Within r²SCAN+rVV10, AgCl2 [C2/m] is found to have a magnetic moment per atom of 0.00 Bohr magnetons per atom.
Within DFT-r2SCAN, CuSeS [Pmn2_1] is found to have a modulus of rigidity of 30.1 GPa, a modulus of elasticity in tension of 80.0 GPa, a Poisson's ratio σ of 0.33, a theoretical density of 5.39 g/cm^3, a bulk modulus of elasticity of 77.0 GPa and an AU of 0.83.
Tl2HAsO4 [P1] was studied in DFT-r2SCAN, where its distance to the convex hull equals 16 meV atom⁻¹, its crystal binding energy relative to isolated atoms equals 3.76 eV/atom, its theoretical density equals 6.43 g/cm^3 and its energy of formation including the spin-orbit interaction equals -1.125 eV/atom.
Rb4K2BiAs [P-6m2] was studied in r²SCAN+rVV10, where its mean Rb Bader volume equals 35.4 Å3, its mean K Bader volume equals 28.2 Å3, its mean Bi Bader volume equals 80.2 Å3 and its mean As Bader volume equals 69.2 Å3.
Within r²SCAN+U+rVV10, Mn3F8·12H2O [P-1] is found to have a bulk modulus divided by modulus of rigidity of 2.75, a P-wave velocity VP of 4.53 km s⁻¹, a shear-wave speed cs of 2.24 km s⁻¹, a Debye velocity of 2.51 km s⁻¹, a Debye temperature of 363 K and a κL,min of 1.2 W/(m·K).
(NO2)2(S3O10) [Cc] was studied in r²SCAN+rVV10, where its electron density-of-states effective mass equals 34 m_e, its effective density of states in the conduction band at 300 K equals 5e+21 cm⁻³, its spacing of the two lowest CBs equals 0.00 eV, its effective mass of a hole (m*h) equals 6.2 m_e, its valence-band density-of-states effective mass equals 10 m_e and its NV (300 K) equals 7.9e+20 cm⁻³.
Within DFT-HSE06, Ca2YPaSb4 [P2/m] is found to have a calculated band gap of 0.41 eV.
Within DFT-r2SCAN, Co5Ir3 [C2/c] is found to have a modulus of rigidity of 115 GPa, a modulus of elasticity in tension of 301 GPa, a Poisson's ratio σ of 0.31, a theoretical density of 14.8 g/cm^3, a bulk modulus of elasticity of 257 GPa and an AU of 0.10.
RbC3O3 [C2/m] was studied in DFT-r2SCAN, where its formation enthalpy equals -1.01 eV/atom.
Within DFT-r2SCAN, Hf2Mn4Ga3C3 [C2/c] is found to have a spin polarisation P(EF) of -2 %.
Ba2Pd6SnB [R-3m] was studied in DFT-r2SCAN, where its volume equals 20.6 A^3/atom.
Ba2SrAu3 [P-3m1] was studied in DFT-r2SCAN, where its n(Ba 5p) per atom summed over filled states equals 6.0, its mean energy of the filled barium 5p states measured from the Fermi level equals -14.18 eV, its n(Au 5d) per atom summed over filled states equals 9.9 and its mean energy of the filled gold 5d states measured from the Fermi level equals -4.57 eV.